Simulation summary

An S atom (in C6H5S; bonded to C, and to 2 Co of the surface) of reacted PhSH (split into C6H5S (on Co) and H (on Co)) on bare Co(0001) (coverage 1.19 per nm²) was studied in RPBE ΔSCF on r²SCAN+rVV10 geometries (remark: not checked against measurements; other products may be lower), where its core-level S 2p3/2 binding-energy shift (relative to S bonded to H and C in gaseous PhSH, after adding the adsorbate-free surface's work function) equals -2.24 eV.
An S atom (bonded to H and C, and to Ru of the surface; donating an H bond to O) of intact adsorbed EtSH on Ru(0001)-(2×2) with 0.25 ML of O in hcp sites (surface coverage 0.99 nm⁻²) was studied in PBEsol ΔSCF on r²SCAN+rVV10 geometries (remark: not checked against measurements), where its core-level S 2p3/2 binding-energy shift (relative to S bonded to H and C in gaseous EtSH, after adding the adsorbate-free surface's work function) equals -0.64 eV.